Simulation summary

* Sr5Sb2PO12 in P-1, no. 2: SevenNet-0 (machine-learned potential) (remark: doubtful: the cell and its end members may not have kept one structure) ΔH_mix relative to Sr5Sb3O12 (P-1) and Sr5P3O12 (P-1) 73.43 meV atom⁻¹